Computed values

| crystal | case | functional | remark | result |
|---|---|---|---|---|
| H-decorated O dangling bond at an Al–O–Al site near the interface of monolayer MoS2 capped with amorphous Al2O3 | 1.2 Å into the amorphous Al2O3 from interface 1 | HSE06+D3(BJ) | one site in one model | total spin magnetization in charge state 0 0.00 μ_B |
| an adatom of F on free-standing monolayer h-BN | - | DFT-HSE06 | such sites, shapes and spins missed their lab check | net spin magnetic moment (q = +1) 2 μ_B; d_min(F–B) in charge state +1 1.40 Å; Bader partial charge on the F atom, cell charge +1 -0.84 e; net spin magnetic moment (q = 0) 1 μ_B; d_min(F–B) in charge state 0 1.43 Å; Bader partial charge on the F atom, cell charge 0 -0.83 e |
| C_int inside the layer in free-standing InSe monolayer | - | DFT-HSE06 | the same atoms are lower as another defect; such sites, shapes and spins missed their lab check | net spin magnetic moment (q = 0) 0.0 μ_B; d_min(C–Se) in charge state 0 2.00 Å; Bader partial charge on the C atom, cell charge 0 -1.15 e; net spin magnetic moment (q = -1) 1 μ_B; d_min(C–In) in charge state -1 2.13 Å; Bader partial charge on the C atom, cell charge -1 -1.19 e |
| oxygen interstitial close to the amorphous HfO2/amorphous In3GaZn2O8 interface | 5.9 Å into the amorphous HfO2 from interface 1, bonded to 2 Hf + 1 O at charge +2, bonded to 3 Hf at charge -2 | DFT-HSE06 | one site in one model; the defect moves or rebonds away from this site | total spin magnetization in charge state -2 0.00 μ_B; d(O–Hf), shortest bond of the O atom, q = -2 2.035 Å; intrinsic atomic orbital (IAO) partial charge of O in charge state -2 -0.79 e |
| C occupying one Si site near the interface between (1-100)-oriented 4H-SiC and its SiO2 overlayer | 2.8 Å into the 4H-SiC from interface 1, at a site bonded to 4 C | DFT-HSE06 | one site in one model | total spin magnetization in charge state -1 1 μ_B; nearest-neighbor distance of the C atom, to C, charge state -1 1.572 Å; intrinsic atomic orbital (IAO) partial charge of C in charge state -1 -0.02 e; maximum on-site spin moment from Hirshfeld partitioning, on C, charge state -1 0.47 μ_B |
| unsaturated bond on a Ga atom bonded to three As atoms, close to the interface of Al2O3 on In0.5Ga0.5As(110) | 1.1 Å into the In0.5Ga0.5As from interface 1, the upper (110) face of In0.5Ga0.5As against Al2O3 | DFT-HSE06 | one site in one model | total spin magnetization in charge state +1 0.00 μ_B; d(Ga–As), shortest bond of the Ga atom, q = +1 2.387 Å; intrinsic atomic orbital (IAO) partial charge of Ga in charge state +1 0.22 e |
| an O vacancy with added 2 H near the interface of orthorhombic Hf0.5Zr0.5O2(100) on amorphous SiO2 | 0.3 Å into the orthorhombic Hf0.5Zr0.5O2 from interface 1 | DFT-HSE06 | one site in one model | total spin magnetization in charge state 0 0.00 μ_B |
| O vacancy with 2 added H atoms near the amorphous Al2O3/amorphous InGa3Zn2O8 interface | 0.7 Å into the amorphous Al2O3 from interface 1 | DFT-HSE06 | one site in one model | total spin magnetization in charge state +1 1 μ_B; maximum on-site spin moment from Hirshfeld partitioning, on H, charge state +1 0.27 μ_B |
| interstitial H near the interface of amorphous HfO2 on amorphous In2O3 | 0.5 Å into the amorphous HfO2 from interface 2, bonded to 1 O at charge +1, bonded to 2 In at charge -1 | DFT-HSE06 | one site in one model; its depth differs with its charge | total spin magnetization in charge state -1 0.00 μ_B; d(H–In), shortest bond of the H atom, q = -1 1.716 Å; intrinsic atomic orbital (IAO) partial charge of H in charge state -1 -0.17 e |
| V_O–F complex near the a-HfO2/a-InGa3Zn2O8 interface | 0.2 Å into the amorphous HfO2 from interface 1 | DFT-HSE06 | one site in one model | total spin magnetization in charge state +1 0.00 μ_B; d(F–Hf), shortest bond of the F atom, q = +1 2.182 Å; intrinsic atomic orbital (IAO) partial charge of F in charge state +1 -0.51 e |
| Pd_S in free-standing monolayer 2H-MoS2 | - | DFT-HSE06 | such sites, shapes and spins missed their lab check | net spin magnetic moment (q = 0) 0.0 μ_B; d_min(Pd–Mo) in charge state 0 2.66 Å; Bader partial charge on the Pd atom, cell charge 0 -0.17 e; net spin magnetic moment (q = -1) 1 μ_B; d_min(Pd–Mo) in charge state -1 2.64 Å; Bader partial charge on the Pd atom, cell charge -1 -0.20 e |
| one H2S molecule on free-standing nanoporous graphene (one C6 ring removed, 6 pore-edge C atoms replaced by N) | at the transition state for passing through | rev-vdW-DF2 on r²SCAN+rVV10 geometries | the molecule can also react with the sheet | total spin magnetic moment 0.87 μ_B |
| V_O–N complex near the a-Al2O3/a-InGaZn4O7 interface | 6.4 Å into the amorphous InGaZn4O7 from interface 1 | DFT-HSE06 | one site in one model | total spin magnetization in charge state +1 0.00 μ_B; d(N–O), shortest bond of the N atom, q = +1 1.454 Å; intrinsic atomic orbital (IAO) partial charge of N in charge state +1 -0.56 e |
| V_O–N complex near the a-HfO2/a-InGaZn4O7 interface | 6.7 Å into the amorphous InGaZn4O7 from interface 1 | DFT-HSE06 | one site in one model | total spin magnetization in charge state +3 2 μ_B; d(N–O), shortest bond of the N atom, q = +3 1.234 Å; intrinsic atomic orbital (IAO) partial charge of N in charge state +3 -0.20 e; maximum on-site spin moment from Hirshfeld partitioning, on N, charge state +3 0.93 μ_B |
| interstitial hydrogen near the interface of SiO2 with Si0.75Ge0.25(110) pseudomorphically strained to Si | 5.2 Å into the amorphous SiO2 from interface 2, bonded to 1 O at charge +1, bonded to 1 Si at charge -1 | DFT-HSE06 | one site in one model | total spin magnetization in charge state -1 0.00 μ_B; d(H–Si), shortest bond of the H atom, q = -1 1.482 Å; intrinsic atomic orbital (IAO) partial charge of H in charge state -1 -0.21 e |
| Al in place of Ga with additional H near the interface of amorphous SiO2 atop amorphous InGaZnO4 in model 2 | 6.4 Å into the amorphous InGaZnO4 from interface 1 | DFT-HSE06 | one site in one model | total spin magnetization in charge state +1 0.00 μ_B |